Calculated properties

HSE06-D3(BJ)//r2SCAN+rVV10 predicts that the reaction Ru(EtCp)* + H2 → RuH(EtCp)* + H* (with that H on an atom that held the fragment) on methylated amorphous SiO2 (a model of SiOCH), with 2.8 Si-CH3 and 1.4 OH per nm², carrying the product of O-H* + Ru(EtCp)(NC4H4) → O-Ru(EtCp)* + pyrrole (1.45 nm² supercell) (remark: not checked against measurements; one patch of a glass that a learned potential made; the reference surface relaxed to a lower form; the slab may have a lower form) has an activation energy Ea referenced to the adsorbed state of 1.01 eV, an energy of the transition state with respect to the separated reactants of 0.42 eV and a reaction energy from the separated reactants to the adsorbed products of 0.30 eV.
optB88-vdW//r2SCAN+rVV10 predicts that the reaction MoCl5 → MoCl4* + Cl* at a full inhibitor layer of butanoic acid (bound by nPrCOOH → C4H7O2* + ½ H2; 5.6 per nm²) on pristine (100) surface of TiN (1.78 nm² supercell) (remark: not checked against measurements; an unconfirmed saddle; the adsorbed precursor is ionized, so this holds only at about one per cell) has an activation energy Ea referenced to the adsorbed state of 2.28 eV.
optB88-vdW//r2SCAN+rVV10 predicts that the reaction Ru(chd)(CO)2* + H2 → Ru(chd)(CO)2(H2) (which leaves the surface) on amorphous HfO2 at an OH density of 6.7 per nm² with adsorbed Ru(chd)(CO)2*, formed by loss of CO from Ru(chd)(CO)3 (1.19 nm² supercell) (remark: not checked against measurements; one patch of a glass that a learned potential made) has an activation energy Ea referenced to the adsorbed state of 0.49 eV, an energy of the transition state with respect to the separated reactants of 0.37 eV, a reaction energy from the separated reactants to the adsorbed products of 0.01 eV, a reaction energy from the separated reactants to the separated products of 1.02 eV and a desorption energy of the gaseous by-product of 1.01 eV.
r2SCAN+rVV10 gives the reaction N-H* + Hf(MeCp)2Me(OMe) → N-Hf(MeCp)2Me* + MeOH (Hf(MeCp)2Me(OMe) = methoxo(methyl)bis(methylcyclopentadienyl)hafnium) on silicon (100)-(2×1) surface in which every dimer carries one NH2 group and one hydrogen atom (NH2 always on the same side of the row) (1.18 nm² supercell) (remark: this method missed its lab check on barriers; a lower path may exist; crowded by its periodic images) an activation energy Ea referenced to the adsorbed state of 1.14 eV.
r2SCAN+rVV10 predicts that the reaction Ge-H* + GeCl4 → Ge-Cl* + GeHCl3 on Si0.5Ge0.5(100)-(2×1) slab with one H adsorbed on each atom of the surface dimers (1.22 nm² supercell) (remark: this method missed its lab check on barriers; a lower path may exist; one random arrangement of the alloy) has an activation energy Ea referenced to the adsorbed state of 1.17 eV and an energy of the transition state with respect to the separated reactants of 0.82 eV.
HSE06-D3(BJ)//r2SCAN+rVV10 gives the reaction Ru(dmbd)(CO)3 → Ru(dmbd)(CO)2* + CO (Ru(dmbd)(CO)3 = tricarbonyl(2,3-dimethylbutadiene)ruthenium) on β-phase Si3N4 (0001) facet with areal densities [Cl] = 6.0 nm⁻² and [NH] = 6.0 nm⁻² (1.50 nm² supercell) (remark: r2SCAN+rVV10 missed its lab check on barriers) an activation energy Ea referenced to the adsorbed state of 1.66 eV and an energy of the transition state with respect to the separated reactants of 1.13 eV.
optB88-vdW//r2SCAN+rVV10 predicts that the reaction Ru(chd)(CO)2* + H2 → Ru(chd)(CO)(H2)* + CO on amorphous Al2O3 at an OH density of 7.2 per nm² with adsorbed Ru(chd)(CO)2*, formed by loss of CO from Ru(chd)(CO)3 (1.11 nm² supercell) (remark: not checked against measurements; one patch of a glass that a learned potential made; the ligand could probably leave far faster unaided; the slab has a lower form) has an activation energy Ea referenced to the adsorbed state of 1.82 eV and an energy of the transition state with respect to the separated reactants of 1.69 eV.
r2SCAN+rVV10 predicts that the reaction Mo(cht)(CO)3 → MoC10H8O3* (in which its C bonds to the surface's N; Mo(cht)(CO)3 = tricarbonyl(cycloheptatriene)molybdenum) on bare cubic TaN(100), distorted (1.54 nm² supercell) (remark: this method missed its lab check on barriers; a structure isn't fully relaxed; its electronic state is in doubt; the adsorbed molecule has a nearly broken bond; the ideal slab's distortion is peculiar to this cell) has an activation energy Ea referenced to the adsorbed state of 1.68 eV.
RPBE//r2SCAN+rVV10 gives the reaction Ru(tmm)(CO)3 → C7H5O3Ru* + H* (by C-H scission; Ru(tmm)(CO)3 = tricarbonyl(trimethylenemethane)ruthenium) on bare copper(100) (1.01 nm² supercell) (remark: r2SCAN+rVV10 missed its lab check on barriers; the adsorbed molecule has a nearly broken bond) an activation energy Ea referenced to the adsorbed state of 1.64 eV.
optB88-vdW//r2SCAN+rVV10 gives the reaction 2 PC8H18O3* → P2C16H34O5* + H2O* at a full inhibitor layer of octylphosphonic acid (bound by OctPO3H2 → PC8H18O3* + ½ H2; 5.7 per nm²) on bare Ru(0001) (1.57 nm² cell) (remark: r2SCAN+rVV10 missed its lab check on layers' densities and losses; the reference surface relaxed to a lower form) an activation barrier of 1.69 eV.
rev-vdW-DF2//r2SCAN+rVV10 gives the reaction Zr(NMe2)4 → C8H23N4Zr* + H* (by C-H scission; Zr(NMe2)4 = tetrakis(dimethylamido)zirconium) on disordered RuO2/Ru(0001) with 3.8 OH nm⁻², a stand-in for ruthenium's native oxide (1.57 nm² supercell) (remark: r2SCAN+rVV10 missed its lab check on barriers; includes a change of the surface's moments; includes a rearrangement of the surface; its electronic state is in doubt; one patch of a glass that a learned potential made) an activation energy Ea referenced to the adsorbed state of 1.55 eV.
rev-vdW-DF2//r2SCAN+rVV10 predicts that the reaction Ru(acac)2(CO)2 → Ru(acac)2(CO)* + CO* (Ru(acac)2(CO)2 = bis(acetylacetonato)dicarbonylruthenium) on bare cobalt(0001) (1.47 nm² supercell) (remark: r2SCAN+rVV10 missed its lab check on barriers; crowded by its periodic images; the adsorbed molecule has a nearly broken bond) has an activation energy Ea referenced to the adsorbed state of 0.68 eV.
r2SCAN+rVV10 predicts that the reaction C3H9Si* → CH3* + C2H6Si* at a full inhibitor layer of chlorotrimethylsilane (bound by SiMe3Cl → SiC3H9* + Cl*; 2.0 per nm²) on bare molybdenum(110) (1.54 nm² supercell) (remark: this method missed its lab check on layers' densities and losses) has an activation barrier of 0.43 eV.